Simulation summary

MnCrGe2 (space group Fm-3m)
functional: DFT-LDA
remark: doubtful
shear modulus (Hill average): 32.52 GPa
Young's modulus (Hill average): 92.30 GPa
Poisson's ratio (Hill average): 0.419
longitudinal speed of sound in a polycrystal: 5.228 km/s
transverse speed of sound in a polycrystal: 1.949 km/s
elastic Debye temperature: 285.8 K

HfTa2C3 (space group P21/m)
functional: PET-OMAD-S (machine-learned potential)
shear modulus (Hill average): 167.2 GPa
Young's modulus (Hill average): 418.8 GPa
highest zone-centre vibration of the computed cell: 667.3 cm⁻¹
energy relative to the P2/m order: -9.354 meV/atom
Poisson's ratio (Hill average): 0.252
longitudinal speed of sound in a polycrystal: 5.979 km/s

SnGe (space group F-43m)
functional: PET-OMat-S (machine-learned potential)
shear modulus (Hill average): 27.14 GPa
Young's modulus (Hill average): 67.30 GPa
elastic constant C11: 67.57 GPa
elastic constant C12: 30.91 GPa
elastic constant C44: 35.31 GPa

Co5Cu3 (space group Fmm2)
functional: SevenNet-0 (machine-learned potential)
shear modulus (Hill average): 49.39 GPa
Young's modulus (Hill average): 133.5 GPa

VHf2N3 (space group P2_1/m, #11)
functional: PET-OMat-S (machine-learned potential)
shear modulus (Hill average): 133.2 GPa
Young's modulus (Hill average): 338.9 GPa
highest zone-centre vibration of the computed cell: 594.3 cm⁻¹
energy relative to the P2/m order: 3.182 meV/atom
Poisson's ratio (Hill average): 0.272
longitudinal speed of sound in a polycrystal: 6.093 km/s

Fe4HfSc (space group F-43m, #216)
functional: PET-OMat-S (machine-learned potential)
shear modulus (Hill average): 69.12 GPa
Young's modulus (Hill average): 171.7 GPa
elastic constant C11: 188.5 GPa
elastic constant C12: 72.15 GPa
elastic constant C44: 77.54 GPa

AlGaInN3 (space group P3m1, #156)
functional: DFT (PBEsol)
shear modulus (Hill average): 82.35 GPa
Young's modulus (Hill average): 212.4 GPa
elastic constant C11: 297.9 GPa
elastic constant C12: 105.6 GPa
elastic constant C13: 87.07 GPa

Mg3Ag2S4 (space group P-43m)
functional: PET-OMat-S (machine-learned potential)
shear modulus (Hill average): 14.70 GPa
Young's modulus (Hill average): 40.19 GPa
elastic constant C11: 66.55 GPa
elastic constant C12: 42.17 GPa
elastic constant C44: 16.66 GPa
Poisson's ratio (Hill average): 0.367